r2SCAN gives CdZn2SSe2 (I-4m2) (on the lattice of MgZn2SSe2) a calculated energy band gap of 1.7 eV.